Simulation summary

tetragonal Ta$_{2}$Os(001) surface [No. 139] / r2SCAN / workfunction 3.79 eV
orthorhombic TiReB$_{3}$(010) surface [No. 63] / PBEsol / workfunction 4.72 eV
AlIr2O6 [Pbcn], (211) surface / r2SCAN / workfunction 5.77 eV
rhombohedral CaAl$_{3}$(10$\bar{1}$1) surface [No. 166] / r2SCAN / workfunction 3.07 eV
trigonal NiIn$_{3}$(10$\bar{1}$0) surface [No. 164], no spin / RPBE / workfunction 3.68 eV
tetragonal VMo$_{7}$(112) surface [No. 123] / r2SCAN / workfunction 4.54 eV
orthorhombic LaNbO$_{3}$(210) surface [No. 62] / r2SCAN / workfunction 2.88 eV
Th2NiN [Cmcm], (001) surface, no spin / LDA / workfunction 3.01 eV
rhombohedral Th$_{4}$Si$_{3}$Bi(01$\bar{1}$5) surface [No. 166] / r2SCAN+rVV10 / workfunction 3.86 eV
orthorhombic La$_{2}$RuN$_{3}$(103) surface [No. 71] / r2SCAN / workfunction 3.65 eV
Ta2Re5GeB2 [P4/mbm], (110) surface / r2SCAN / workfunction 4.60 eV
hexagonal Ti$_{2}$SbTe$_{2}$(0001) surface [No. 194] / r2SCAN / workfunction 4.88 eV